Computed values

ordered W0.5Mo0.5Se2 (space group Pm); mBEEF (remark: doubtful: it includes the strain energy of another functional's geometry); energy relative to the P-6m2 ordering with 0% unlike pairs: -2.601 meV/atom
K2AgAuS2 (space group Pmmn); r2SCAN; energy relative to the P-6m2 ordering with 0% unlike pairs: 2.769 meV/atom